Simulation summary

compound & space group & case & method & remark & result \\
\hline
zinc-blende AlAs & F-43m & O on As's site next to a vacancy of Al, in its lowest form at each charge & HSE06 hybrid DFT & not checked against measurements & ε(-1/-2) − E$_{VBM}$ at ΔV/V = -1.5% (hydrostatic) 1.048 eV; ε(-1/-2) − E$_{VBM}$ at ΔV/V = +1.5% (hydrostatic) 1.069 eV; ε(-1/-2) − E$_{VBM}$ at +2% (001) biaxial strain, lowest-energy orientation 0.998 eV; (-1/-2) charge transition level above the VBM at -1% strain under uniaxial stress along [110], most favorable defect orientation 1.030 eV; (-1/-2) charge transition level above the VBM at +1% strain under uniaxial stress along [110], most favorable defect orientation 1.043 eV \\
alpha-quartz SiO$_2$ & P3$_2$21 & Mg–Mg defect pair (Mg$_\text{Si}$–Mg$_\text{Si}$), in its lowest form at each charge & HSE06 hybrid DFT & the supercell may bias an open shell's anisotropy; depends on the cell's size; not checked against measurements & ε(0/-1) − E$_{VBM}$ at ΔV/V = -1.5% (hydrostatic) 2.980 eV; ε(0/-1) − E$_{VBM}$ at ΔV/V = +1.5% (hydrostatic) 2.886 eV; (0/-1) charge transition level above the VBM at -1% strain under uniaxial stress along [100], most favorable defect orientation 3.044 eV; (0/-1) charge transition level above the VBM at +1% strain under uniaxial stress along [100], most favorable defect orientation 2.924 eV \\
zincite (ZnO) & - & Na–Li defect pair (Na$_\text{Zn}$–Li$_\text{Zn}$), in its lowest form at each charge & HSE06 hybrid DFT & the pair may not be bound; its two charges lie on unlike sites or axes; not checked against measurements & ε(-1/-2) − E$_{VBM}$ at ΔV/V = -1.5% (hydrostatic) 1.075 eV; ε(-1/-2) − E$_{VBM}$ at ΔV/V = +1.5% (hydrostatic) 1.110 eV; thermodynamic transition level ε(-1/-2) relative to the valence band maximum under -2% biaxial strain in the (001) plane 1.094 eV; thermodynamic transition level ε(-1/-2) relative to the valence band maximum under +2% biaxial strain in the (001) plane 1.092 eV; (-1/-2) charge transition level above the VBM at -1% strain under uniaxial stress along [100], most favorable defect orientation 1.086 eV; (-1/-2) charge transition level above the VBM at +1% strain under uniaxial stress along [100], most favorable defect orientation 1.083 eV \\
HfZrO$_4$ & Pc & Ta–La defect pair (Ta$_\text{Hf}$–La$_\text{Zr}$), an ordered alloy, in its lowest form at each charge & HSE06 hybrid DFT & the supercell may bias an open shell's anisotropy; not checked against measurements & ε(0/-1) − E$_{VBM}$ at ΔV/V = -1.5% (hydrostatic) 4.848 eV; ε(0/-1) − E$_{VBM}$ at ΔV/V = +1.5% (hydrostatic) 4.778 eV; thermodynamic transition level ε(0/-1) relative to the valence band maximum under -2% biaxial strain in the (001) plane 4.855 eV; thermodynamic transition level ε(0/-1) relative to the valence band maximum under +2% biaxial strain in the (001) plane 4.807 eV; CTL (0/-1) referenced to the valence band edge at -1% strain, uniaxial loading along [100] 4.774 eV; CTL (0/-1) referenced to the valence band edge at +1% strain, uniaxial loading along [100] 4.839 eV \\
rutile SnO$_2$ & P4$_2$/mnm & Hg-for-Sn substitution, in its lowest form at each charge & HSE06 hybrid DFT & the supercell may bias an open shell's anisotropy; not checked against measurements & ε(+1/0) − E$_{VBM}$ at ΔV/V = -1.5% (hydrostatic) 0.650 eV; ε(+1/0) − E$_{VBM}$ at ΔV/V = +1.5% (hydrostatic) 0.519 eV; thermodynamic transition level ε(+1/0) relative to the valence band maximum under -2% biaxial strain in the (001) plane 0.776 eV; thermodynamic transition level ε(+1/0) relative to the valence band maximum under +2% biaxial strain in the (001) plane 0.439 eV; CTL (+1/0) referenced to the valence band edge at -1% strain, uniaxial loading along [100] 0.603 eV; CTL (+1/0) referenced to the valence band edge at +1% strain, uniaxial loading along [100] 0.566 eV \\
monoclinic ZrO2 & P21/c & Nb on Zr's site next to Sr on Zr's site, in its lowest form at each charge & HSE06 hybrid DFT & the supercell may bias an open shell's anisotropy; its two charges lie on unlike sites or axes; not checked against measurements & ε(-1/-2) − E$_{VBM}$ at ΔV/V = -1.5% (hydrostatic) 4.287 eV; ε(-1/-2) − E$_{VBM}$ at ΔV/V = +1.5% (hydrostatic) 4.238 eV; thermodynamic transition level ε(-1/-2) relative to the valence band maximum under +2% biaxial strain in the (001) plane 4.078 eV; CTL (-1/-2) referenced to the valence band edge at -1% strain, uniaxial loading along [100] 4.303 eV; CTL (-1/-2) referenced to the valence band edge at +1% strain, uniaxial loading along [100] 4.202 eV \\
wurtzite AlN & - & Zr–Y defect pair (Zr$_\text{Al}$–Y$_\text{Al}$), in its lowest form at each charge & HSE06 hybrid DFT & its two charges lie on unlike sites or axes; not checked against measurements & ε(0/-1) − E$_{VBM}$ at ΔV/V = -1.5% (hydrostatic) 4.947 eV; ε(0/-1) − E$_{VBM}$ at ΔV/V = +1.5% (hydrostatic) 4.901 eV; thermodynamic transition level ε(0/-1) relative to the valence band maximum under -2% biaxial strain in the (001) plane 5.229 eV; thermodynamic transition level ε(0/-1) relative to the valence band maximum under +2% biaxial strain in the (001) plane 4.645 eV; (0/-1) charge transition level above the VBM at -1% strain under uniaxial stress along [100], most favorable defect orientation 4.984 eV; (0/-1) charge transition level above the VBM at +1% strain under uniaxial stress along [100], most favorable defect orientation 4.881 eV \\
alpha-quartz GeO$_2$ & P3$_1$21 & F–Al defect pair (F$_\text{O}$–Al$_\text{Ge}$), in its lowest form at each charge & HSE06 hybrid DFT & the supercell may bias an open shell's anisotropy; its two charges lie on unlike sites or axes; not checked against measurements & ε(+1/0) − E$_{VBM}$ at ΔV/V = -1.5% (hydrostatic) 0.571 eV; ε(+1/0) − E$_{VBM}$ at ΔV/V = +1.5% (hydrostatic) 0.549 eV; thermodynamic transition level ε(+1/0) relative to the valence band maximum under -2% biaxial strain in the (001) plane 0.582 eV; thermodynamic transition level ε(+1/0) relative to the valence band maximum under +2% biaxial strain in the (001) plane 0.517 eV; (+1/0) charge transition level above the VBM at -1% strain under uniaxial stress along [100], most favorable defect orientation 0.563 eV; (+1/0) charge transition level above the VBM at +1% strain under uniaxial stress along [100], most favorable defect orientation 0.544 eV \\
α-Al2O3 & R-3c & Zn on Al's site next to Zn on Al's site, in its lowest form at each charge & HSE06 hybrid DFT & the spin is unsure; the supercell may bias an open shell's anisotropy; its two charges lie on unlike sites or axes; not checked against measurements & ε(+1/0) − E$_{VBM}$ at ΔV/V = -1.5% (hydrostatic) 0.594 eV; ε(+1/0) − E$_{VBM}$ at ΔV/V = +1.5% (hydrostatic) 0.536 eV; thermodynamic transition level ε(+1/0) relative to the valence band maximum under -2% biaxial strain in the (001) plane 0.551 eV; thermodynamic transition level ε(+1/0) relative to the valence band maximum under +2% biaxial strain in the (001) plane 0.399 eV; (+1/0) charge transition level above the VBM at -1% strain under uniaxial stress along [100], most favorable defect orientation 0.552 eV; (+1/0) charge transition level above the VBM at +1% strain under uniaxial stress along [100], most favorable defect orientation 0.535 eV \\
monoclinic HfO$_2$ & - & Sc–S defect pair (Sc$_\text{Hf}$–S$_\text{O}$), in its lowest form at each charge & HSE06 hybrid DFT & its two charges lie on unlike sites or axes; not checked against measurements & ε(+3/+1) − E$_{VBM}$ at ΔV/V = -1.5% (hydrostatic) 1.727 eV; ε(+3/+1) − E$_{VBM}$ at ΔV/V = +1.5% (hydrostatic) 1.740 eV; thermodynamic transition level ε(+3/+1) relative to the valence band maximum under -2% biaxial strain in the (001) plane 1.764 eV; thermodynamic transition level ε(+3/+1) relative to the valence band maximum under +2% biaxial strain in the (001) plane 1.779 eV; CTL (+3/+1) referenced to the valence band edge at -1% strain, uniaxial loading along [100] 1.749 eV; CTL (+3/+1) referenced to the valence band edge at +1% strain, uniaxial loading along [100] 1.698 eV \\
MgO & Fm-3m & Ti on Mg's site next to a vacancy of Mg, in its lowest form at each charge & HSE06 hybrid DFT & the supercell may bias an open shell's anisotropy; not checked against measurements & ε(0/-1) − E$_{VBM}$ at ΔV/V = -1.5% (hydrostatic) 3.998 eV; ε(0/-1) − E$_{VBM}$ at ΔV/V = +1.5% (hydrostatic) 3.929 eV; ε(0/-1) − E$_{VBM}$ at -2% (001) biaxial strain, lowest-energy orientation 3.991 eV; ε(0/-1) − E$_{VBM}$ at +2% (001) biaxial strain, lowest-energy orientation 3.861 eV; (0/-1) charge transition level above the VBM at -1% strain under uniaxial stress along [110], most favorable defect orientation 3.951 eV; (0/-1) charge transition level above the VBM at +1% strain under uniaxial stress along [110], most favorable defect orientation 3.898 eV \\
4H-SiC & P63mc & Al on Si's site next to interstitial F, in its lowest form at each charge & HSE06 hybrid DFT & the pair may not be bound; its two charges lie on unlike sites or axes; not checked against measurements & ε(0/-2) − E$_{VBM}$ at ΔV/V = -1.5% (hydrostatic) 1.646 eV; ε(0/-2) − E$_{VBM}$ at ΔV/V = +1.5% (hydrostatic) 1.647 eV; thermodynamic transition level ε(0/-2) relative to the valence band maximum under -2% biaxial strain in the (001) plane 1.702 eV; thermodynamic transition level ε(0/-2) relative to the valence band maximum under +2% biaxial strain in the (001) plane 1.419 eV; (0/-2) charge transition level above the VBM at -1% strain under uniaxial stress along [100], most favorable defect orientation 1.606 eV; (0/-2) charge transition level above the VBM at +1% strain under uniaxial stress along [100], most favorable defect orientation 1.583 eV \\
β-Si3N4 & P63/m & Hf on Si's site next to P on Si's site, in its lowest form at each charge & HSE06 hybrid DFT & its two charges lie on unlike sites or axes; not checked against measurements & ε(+1/-1) − E$_{VBM}$ at ΔV/V = -1.5% (hydrostatic) 3.740 eV; ε(+1/-1) − E$_{VBM}$ at ΔV/V = +1.5% (hydrostatic) 3.647 eV; thermodynamic transition level ε(+1/-1) relative to the valence band maximum under -2% biaxial strain in the (001) plane 3.842 eV; thermodynamic transition level ε(+1/-1) relative to the valence band maximum under +2% biaxial strain in the (001) plane 3.509 eV; (+1/-1) charge transition level above the VBM at -1% strain under uniaxial stress along [100], most favorable defect orientation 3.678 eV; (+1/-1) charge transition level above the VBM at +1% strain under uniaxial stress along [100], most favorable defect orientation 3.592 eV \\
diamond cubic Si & Fd-3m & S–N defect pair (S$_\text{Si}$–N$_\text{Si}$), in its lowest form at each charge & HSE06 hybrid DFT & - & ε(+1/0) − E$_{VBM}$ at ΔV/V = -1.5% (hydrostatic) 1.046 eV; ε(+1/0) − E$_{VBM}$ at ΔV/V = +1.5% (hydrostatic) 1.077 eV; (+1/0) charge transition level above the VBM at -1% strain under uniaxial stress along [110], most favorable defect orientation 0.989 eV; (+1/0) charge transition level above the VBM at +1% strain under uniaxial stress along [110], most favorable defect orientation 1.047 eV \\
wurtzite GaN & P63mc & Zn on Ga's site next to a vacancy of N, in its lowest form at each charge & HSE06 hybrid DFT & its two charges lie on unlike sites or axes; not checked against measurements & ε(+2/0) − E$_{VBM}$ at ΔV/V = -1.5% (hydrostatic) 0.799 eV; ε(+2/0) − E$_{VBM}$ at ΔV/V = +1.5% (hydrostatic) 1.021 eV; thermodynamic transition level ε(+2/0) relative to the valence band maximum under -2% biaxial strain in the (001) plane 0.601 eV; thermodynamic transition level ε(+2/0) relative to the valence band maximum under +2% biaxial strain in the (001) plane 1.072 eV; (+2/0) charge transition level above the VBM at -1% strain under uniaxial stress along [100], most favorable defect orientation 0.827 eV; (+2/0) charge transition level above the VBM at +1% strain under uniaxial stress along [100], most favorable defect orientation 0.935 eV \\